Calculated properties

According to r2SCAN on PBEsol geometries, randomly distributed substitutional Ta on Ir sites in Ir (space group Fm-3m, No. 225) (2.9 per 100 lattice sites) has a rough proportion of the projected density of states (PDOS) at the Fermi energy due to iridium of 99 % and a rough proportion of the projected density of states (PDOS) at the Fermi energy due to tantalum of 1 %.
At the r2SCAN meta-GGA level, an O atom (bonded to 3 Ga; 3.54 Å from the defect) at an O vacancy holding one H (charge -1; as H on metal; the missing O was bonded to 3 Ga; nearest metals Ga at 1.9 Å, Ga at 2.0 Å, Ga at 2.2 Å, Ga at 3.0 Å and Ga at 3.2 Å) in amorphous-phase Ga2O3 (remark: not checked against measurements; a learned potential made the glass; metals trap two of the electrons; without the cell's charged background, about 0.2 eV higher per unit of positive charge; with the core hole its sign may differ) shows an initial-state O 1s core-level binding energy shift relative to the O average in the defect-free film of -0.46 eV and a ΔE_B(O 1s, initial state) with respect to the same site in the defect-free cell of -0.06 eV.
According to B3LYP-D4/C-PCM, intermediate IM2 in the attack of H2SO4 on Ti(OH)3-OTi(OH)3 (a molecular model of TiO2) leading to Ti–O cleavage in water (3 further explicit waters, etchant at 1 mol/L, its parts already together, a path on which the metal first binds the new group; at this point: with the bond whole and a new group other than water on the metal) has a Ti-O bond distance (bond to the leaving group) of 1.970 Å.
According to HSE06 hybrid DFT, the complex formed by a Ge atom occupying a Ga lattice site and a N vacancy (GeGa–VN) in α-GaN (net spin 1 μB at charge +1 and 0 μB at charge 0) (remark: such values missed their lab check) has a 0 K emission peak width (FWHM) for capture of a VBM hole by the 0 charge state of 0.38 eV.
According to PW6B95-D3(BJ)//ωB97X-D3(BJ), the product complex of the gas-phase protolysis Sc(Me-amd)3 + CH3OH → Sc(Me-amd)2(CH3O) + HMe-amd (singlet; HMe-amd: N,N'-dimethylacetamidine, Me-amd: N,N'-dimethylacetamidinate) (remark: not checked against measurements) has an enthalpy relative to the separated reactants at 298 K of -87.3 kJ mol⁻¹.
At the r2SCAN meta-GGA level, the complex formed by a Si atom occupying a Hf lattice site and a Ti atom occupying a Hf lattice site (SiHf–TiHf) in monoclinic HfO2 (in its lowest form at each charge) (remark: the spin is unsure; not checked against measurements) shows a lowest principal value of the elastic dipole tensor for q = -2, E_F = E_VBM (positive = expansive) of -5.0 eV, an elastic dipole tensor, middle principal component, q = -2, E_F at VBM, positive if the defect expands the lattice of 2.9 eV and a P_max(q = -2, E_F = E_VBM), largest eigenvalue of the elastic dipole tensor (positive = expansion) of 10.4 eV.
According to DD-PBE0 on HSE06 geometries, Hg on Al's site in wurtzite AlN (space group P63mc) (charge 0, spin 1/2, about C3v symmetry) has a total spin population on the Al atoms of 0.00 electrons, a total spin population on the Hg atoms of 0.10 electrons and a total spin population on the N atoms of 0.90 electrons.
According to harmonic transition-state theory on RPBE//rev-vdW-DF2, the reaction Al(N(CH3)2)(iPr-amd)* → Al(N(CH3)2)* + iPr-amd* on Al-terminated NiAl(100) (iPr-amd: N,N'-diisopropylacetamidinate) has a log10 of the forward rate coefficient in s⁻¹ at 200 °C of 9.1, a log10 of the forward rate coefficient in s⁻¹ at 300 °C of 9.8, a log10 of the forward rate coefficient in s⁻¹ at 400 °C of 10.3 and a log10 of the reverse rate constant in s⁻¹ at 300 °C, per site at unit coverages of 1.9.
According to DD-r2SCAN + one-dimensional multiphonon theory with HSE06 coupling, a C atom occupying an O lattice site (CO) in wurtzite ZnO (space group P63mc, No. 186) (net spin 3 μB at charge +1 and 2 μB at charge 0) (remark: one charge is never the lowest (negative U); from an extrapolated curve; other routes probably dominate; depends on where the coupling is taken; such values missed their lab check badly, and real capture can be far faster) has a σ_n(T = 300 K) for direct multiphonon capture of an electron at a defect of charge +1 of 9.6e-18 cm².
At the rev-vdW-DF2 level, the reaction CCHCHC* → 2 CHC* on Al/Ru-terminated RuAl(110) shows a r‡(C–C), breaking bond of 2.16 Å, a magnitude of the imaginary frequency at the transition state in the rigid-slab approximation of 391 cm^-1, a q_Bader(ads) at the TS of -1.70 e and a zero-point vibrational energy correction to the forward reaction barrier of -0.10 eV.
At the ωB97X-D3(BJ) level, the transition structure for gas-phase silyl-group transfer between WOF4 and Si2Cl6 to form WO(SiCl3)F3 and SiCl3F (singlet path) shows a length of the breaking W–F bond of 2.19 Å, a MBO(W–F) for the breaking bond of 0.29, a breaking Si-Si bond distance of 2.67 Å, a breaking Si···Si Mayer bond order of 0.54, an incipient W–Si bond distance of 3.08 Å and a Mayer bond index for the forming W-Si bond of 0.23.
According to r2SCAN+rVV10, a single Bi adatom on Mg(0001) (remark: this method missed its lab check on barriers) has a lowest hopping diffusion barrier of 0.088 eV.